r2SCAN gives Al$_2$B$_{28}$Ca (space group #1) a mean Bader charge (Ca) of 1.45 e, a mean Bader charge (Al) of 2.41 e and a mean Bader charge (B) of -0.22 e. r2SCAN gives β-CuPd a shear modulus of 49.9 GPa, a Young's modulus of 137 GPa, a Poisson ratio of 0.37, a density of 10.7 g/cm³, a hydrostatic bulk modulus of 174 GPa and a universal anisotropy index of 5.1. r2SCAN gives Y3Ir2Zn9 (space group Immm) a resistivity times mean free path along worst axis of 25.8 ×10⁻¹⁶ Ω m². r2SCAN gives Na5Co2S4Br (space group I4mm) an electron density of states mass of 10 m_e, an effective density of conduction states at 300 K of 8.5e+20 per cm³, a distance to the next conduction band of its spin of 0.02 eV, a hole mass of 2.6 m_e, a hole density of states mass of 11 m_e and an effective density of valence states at 300 K of 8.9e+20 per cm³. r2SCAN gives Au5In (space group Cmmm) a mean Bader charge (Au) of -0.19 e and a mean Bader charge (In) of 0.95 e. r2SCAN gives Ba$_4$Ir$_2$O$_{10}$Rh (space group #36) an electrons per atom (filled shells, Ba 5p) of 5.9, a band centre from the valence band top (filled shells, Ba 5p) of -11.94 eV, an electrons per atom (filled shells, Rh 4d) of 7.1, a band centre from the valence band top (filled shells, Rh 4d) of -3.21 eV, an electrons per atom (filled shells, Ir 5d) of 6.6 and a band centre from the valence band top (filled shells, Ir 5d) of -4.12 eV. r2SCAN predicts that MgRh$_8$Y$_3$ (space group #160) has a mean Bader basin volume (Y) of 14.5 Å³, a mean Bader basin volume (Mg) of 6.3 Å³ and a mean Bader basin volume (Rh) of 19.6 Å³. r2SCAN predicts that CaGa$_2$PdRh (space group #119) has a volume of 18.3 Å³/atom. r2SCAN gives Hf3Pd4In (space group P4/mmm) a states at the Fermi level of 0.70 per eV per atom. r2SCAN+rVV10 predicts that Sr2CaPd4Bi3 (space group P-4m2) has an energy of formation of -0.71 eV/atom. r2SCAN gives Ti2Ru (space group Cmcm) a states at the Fermi level of 0.73 per eV per atom. r2SCAN predicts that Ca2LaRh (space group Cmcm) has a bulk modulus of 28 GPa. HSE06 gives Cs$_2$HoNp$_3$O$_{12}$ (space group #166) (remark: 4f moments left out) a sizes of the largest moments within atomic spheres (Np) of 0.64 μB. r2SCAN+rVV10 gives Sm(NH$_2$SO$_3$)$_3$·H$_2$O (space group #2) an electrons per atom (filled shells, S 3p) of 1.3, a band centre from the valence band top (filled shells, S 3p) of -6.43 eV, an electrons per atom (filled shells, O 2p) of 4.9 and a band centre from the valence band top (filled shells, O 2p) of -2.92 eV. r2SCAN gives the 119Sn Mössbauer resonance in MoNb$_{14}$Sn (space group #123) an isomer shift against CaSnO3 or SnO2 (Sn) of 1.43 mm/s, a quadrupole splitting (Sn) of 0.02 mm/s, a field gradient Vzz (Sn) of -0.26 ×10²¹ V/m² and a field gradient's asymmetry (Sn) of 0.00. r2SCAN+U gives GdK$_4$Np$_3$O$_{12}$ (space group #12) a magnetisation of 0.33 T. r2SCAN predicts that Co2IrPt3 (space group Cmmm) has a magnetisation of 0.84 T and a spin polarisation at Fermi level of -9 %. r2SCAN gives GeNa$_2$O$_6$Rh$_2$ (space group #12) an electron mass (at 18° from a) of 1.6 m_e, an electron mass (along b) of 3.4 m_e and an electron mass (at 18° from the normal to the ab plane) of 3.8 m_e. r2SCAN gives ScAl3N4 (space group Cm) a shear modulus of 90.0 GPa, a Young's modulus of 233 GPa, a Poisson ratio of 0.29, a density of 3.33 g/cm³, a hydrostatic bulk modulus of 185 GPa and a universal anisotropy index of 0.15. r2SCAN+rVV10 predicts that KScSe$_5$U (space group #63) has a sizes of spin moments (with spin-orbit coupling, U) of 1.85 μB. r2SCAN predicts that eta-AuSn4 (space group Ccce) has a states at the Fermi level per eV per atom of its element (Au 5d) of 0.10, a states at the Fermi level per eV per atom of its element (Sn 5s) of 0.099 and a states at the Fermi level per eV per atom of its element (Sn 5p) of 0.38. r2SCAN+rVV10 predicts that C$_{16}$H$_{16}$ClNO$_3$ (space group #4) has a mean Bader basin volume (C) of 9.8 Å³, a mean Bader basin volume (H) of 6.4 Å³, a mean Bader basin volume (O) of 13.2 Å³, a mean Bader basin volume (N) of 16.8 Å³ and a mean Bader basin volume (Cl) of 31.1 Å³. r2SCAN gives Pd3Bi2Se (space group C2/c) a nearest neighbours (Pd–Se) of 2.62 Å and a nearest neighbours (Pd–Bi) of 2.80 Å. HSE06 gives C$_6$H$_{14}$Cl$_4$N$_4$ (space group #58) a computed least direct gap of 4.98 eV and a computed band gap with spin-orbit coupling of 4.95 eV. r2SCAN predicts that Mg$_2$RhSi$_2$ (space group #12) has a states at the Fermi level per eV per atom of its element (Rh 4d) of 0.32 and a states at the Fermi level per eV per atom of its element (Si 3p) of 0.34. r2SCAN+rVV10 predicts that Ba$_6$SSe$_2$Te$_3$ (space group #12) has a mean Bader charge (Ba) of 1.43 e, a mean Bader charge (Te) of -1.40 e, a mean Bader charge (Se) of -1.45 e and a mean Bader charge (S) of -1.49 e. r2SCAN shifted to the HSE06 gap predicts that NpO$_{12}$Sc$_6$ (space group #148) has an onset of direct absorption at 1 per μm of 4.74 eV, a computed onset above band gap of 0.72 eV, an onset of direct absorption at 10 per μm of 4.92 eV, a direct absorption at 589 nm of 0.00 per μm and an efficiency of an ideal solar cell 0.5 μm thick by direct absorption of 0.0 %. r2SCAN predicts that AgPd$_2$Pt$_3$ (space group #123) has a net moment of 0.23 μB/atom. r2SCAN+rVV10 gives AuCeRbSe$_3$ (space group #63) a band centre from the valence band top (filled shells, Au 5d) of -3.64 eV, an electrons per atom (filled shells, Se 4p) of 4.6 and a band centre from the valence band top (filled shells, Se 4p) of -2.16 eV. r2SCAN+rVV10 gives C7H7LaN2O8 (space group P-1) an electrons per atom (filled shells, La 5d) of 1.1, a band centre from the valence band top (filled shells, La 5d) of -3.37 eV, an electrons per atom (filled shells, La 4f) of 0.2, a band centre from the valence band top (filled shells, La 4f) of -2.13 eV, an electrons per atom (filled shells, C 2p) of 2.3 and a band centre from the valence band top (filled shells, C 2p) of -5.55 eV. r2SCAN gives Au$_4$Zn (space group #87) a unscreened plasma energy of free electrons of 8.74 eV, a least unscreened plasma energy over polarisations of 8.55 eV, a plasmonic quality −ε1/ε2 at 633 nm of 4.7, a sunlight absorbed by an opaque piece of 18 %, a daylight through a 10 nm film of 58 % and a width of hyperbolic range of 0.00 eV. r2SCAN+rVV10 predicts that Cl$_8$H$_2$NaNp (space group #2) has a bulk modulus of 10 GPa.